Calculated properties

ordered Hf0.5Zr0.5N (#194) (spin-orbit: if heavy) was studied in the Boltzmann equation for a metal (on r2SCAN's electron-phonon coupling, with PBEsol's spin-orbit correction), where its resistivity due to electron-phonon scattering at room temperature equals 39.04 μΩ cm, its r2SCAN electron-phonon resistivity at room temperature in the lowest-resistivity direction, including any SOC correction equals 22.89 μΩ cm, its resistivity anisotropy ρ_max/ρ_min (r2SCAN, with any spin-orbit correction) equals 2.63, its electron MFP at room temperature (r²SCAN, incl. SOC correction if any) equals 23.1 nm, its τ_Drude (300 K, r2SCAN, SOC-corrected where applicable) equals 44.6 fs and its line resistivity at 8 nm linewidth and 300 K (square cross-section, r2SCAN with any spin-orbit coupling correction) equals 56.1 μΩ cm.
Within phonons alone in PBEsol, with the spins held in order, at 300 K, CuNi2Co (#166) is found to have a resistivity due to electron-phonon scattering at room temperature of 2.34 μΩ cm and a phonon-limited electron mean free path at room temperature of 56.1 nm.
Ti5Ge2Si (#140) (spin-orbit: if heavy) was studied in phonons alone in r2SCAN, at 300 K, where its resistivity due to electron-phonon scattering at room temperature equals 62.53 μΩ cm and its electronic mean free path ℓ at room temperature equals 3.6 nm.
Ti2ScB6 (#191) (spin-orbit: if heavy) was studied in phonons alone in r2SCAN, at 300 K, where its resistivity due to electron-phonon scattering at room temperature equals 6.77 μΩ cm and its electron MFP at room temperature (r²SCAN, incl. SOC correction if any) equals 20.9 nm.